Calculated properties

compound & symmetry & theory & remark & highest Γ-point phonon frequency [cm⁻¹] \\
\hline
YBO$_{2}$Se & Cmc2$_{1}$, orthorhombic & SG4 & without LO-TO splitting & 1474 \\
Al$_{3}$InS$_{4}$F$_{4}$ & P3m1, trigonal & SevenNet-0+D3(BJ) (machine-learned potential) & without LO-TO splitting & 791 \\
C$_{10}$H$_{10}$Cl$_{4}$N$_{2}$Pt & C2/m, monoclinic & r²SCAN+D3(BJ) & without LO-TO splitting & 3251 \\
Fe-Mn-Pt compound FeMn$_{2}$Pt$_{3}$ & P3m1, trigonal & MACE-MPA-0 (machine-learned potential) & not the ground state; without LO-TO splitting & 244 \\